DFT results

the palladium nickel silicide PdNiSi [P4/nmm, #129] was studied in SevenNet-l3i5 (machine-learned potential), where its VRH shear modulus G equals 44.86 GPa, its isotropic Young's modulus in the Voigt–Reuss–Hill (VRH) scheme equals 125.3 GPa, its c11 equals 240.1 GPa, its c12 equals 179.2 GPa, its c13 equals 169.0 GPa and its c33 equals 313.8 GPa.